tetragonal Al<sub>2</sub>LaO<sub>6</sub>Y [I-42m], -3.6% [100] uniaxial strain
functional: PBEsol
unit-cell edge length c: 7.638 angstrom
crystal density: 6.120 g/cm^3
avg. NN distance r<sub>NN</sub>: 1.979 angstrom
minimum distance from Al to its nearest neighbors: 1.862 angstrom
distance from Al to its farthest first-shell neighbor: 1.912 angstrom
average strain perpendicular to the loading direction: 0.882 %

tetragonal AsIn<sub>3</sub>P<sub>2</sub> [I-4m2]
functional: r2SCAN
mean atomic volume: 26.6 Å^3/atom

trigonal BrPTi [P3m1]
functional: PBE+D3(BJ)
bulk modulus B: 36 GPa

monoclinic Ge<sub>2</sub>Ni<sub>3</sub>Pt<sub>5</sub>Si<sub>6</sub> [Pm], +2.4% [100] uniaxial strain
functional: PBE
DOS within ~0.4 eV of E<sub>F</sub>: 0.278 states/eV per atom
energy relative to the unstrained structure: 3.341 meV/atom
longitudinal stress in uniaxial tension (+) or compression (−): 3.247 GPa

trigonal MgO<sub>6</sub>Zn<sub>5</sub> [P3m1], ε<sub>biax</sub> = +1% in the (0001) plane
functional: PBE+D3
remark: doubtful: the differences between the cells may be largely numerical noise or rounding
electron effective mass: 0.20 m_0

monoclinic NbTaW<sub>2</sub> [P2/m]
functional: SevenNet-0 (machine-learned potential)
bulk modulus B: 251 GPa

trigonal AlAsGa<sub>2</sub>P<sub>2</sub> [P3m1]
functional: MACE-MPA-0+D3(BJ) (machine-learned potential)
mean atomic volume: 21.0 Å^3/atom

tetragonal Cu<sub>2</sub>HfO<sub>4</sub>V [P4/mmm]
functional: LAK
DOS within ~0.2 eV of E<sub>F</sub>: 0.245 states/eV per atom
spin polarization ratio near the Fermi energy: -21.88 %
maximum site-projected spin moment: 2.423 μB